DFT results

According to HSE, rhombohedral Hf3NbMo2N6 (space group No. 146) has a density of states within about 0.4 eV of the Fermi level of 0.210 states/eV per atom.
At the HSE level, a neutral Si vacancy (V_Si) in tetragonal Ba5InSi2 (space group No. 140) (cell size N_atoms = 32) shows a density of states within about 0.4 eV of the Fermi level of 0.620 states/eV per atom.
At the HISS level, tetragonal ZrCo2Zn (space group No. 123) shows a density of states within about 0.4 eV of the Fermi level of 0.169 states/eV per atom.
According to r²SCAN, orthorhombic Ca4Mg2Pd5AuAs8 (space group No. 38) (near configuration) has a density of states within about 0.4 eV of the Fermi level of 0.336 states/eV per atom and an interaction energy of the pair (negative for attraction) of 0.016 eV.
According to HSE, monoclinic Ti3Hf2C2N3 (space group No. 5) has a density of states within about 0.4 eV of the Fermi level of 0.280 states/eV per atom.
According to GGA-PBEsol, a neutral Mo antisite on the Hf site (Mo_Hf) (site 3 of 3) in trigonal Hf3MoC2Si2 (space group No. 156) (cell size N_atoms = 32) has a density of states within about 0.4 eV of the Fermi level of 0.346 states/eV per atom.
At the GGA-PBEsol level, Br incorporated on the S sublattice (Br_S) in monoclinic Y6PtTe3S2 (space group No. 12) (1/8 substitution) shows a density of states within about 0.4 eV of the Fermi level of 0.476 states/eV per atom.
According to BEEF-vdW, Sc2C (space group R-3m) has a density of states within about 0.4 eV of the Fermi level of 0.748 states/eV per atom.
At the HSE level, orthorhombic TaV2Si6 (space group No. 21) shows a density of states within about 0.4 eV of the Fermi level of 0.286 states/eV per atom.
At the GGA-PBEsol level, a neutral Ga-on-Mn antisite in MnCo3Ga2 (space group Cmmm) (24-atom cell) shows a density of states within about 0.4 eV of the Fermi level of 0.618 states/eV per atom, a spin polarisation near the Fermi level of 32.15 %, a net spin moment of the cell of 13.77 μB and a largest spin moment on one atom of 2.933 μB.
According to HSE, Cr incorporated on the Al sublattice (Cr_Al) in G-phase MnAl12 (1/24 substitution) (remark: doubtful: the cells may be in different spin or electronic states, so their differences needn't come from the stated change) has a density of states within about 0.4 eV of the Fermi level of 0.361 states/eV per atom and a net spin moment of the cell of 9.199 μB.
According to vdW-DF2, Au incorporated on the Cu sublattice (Au_Cu) in tetragonal PtAgCu2 (space group No. 139) (1/16 substitution) has a density of states within about 0.4 eV of the Fermi level of 0.289 states/eV per atom.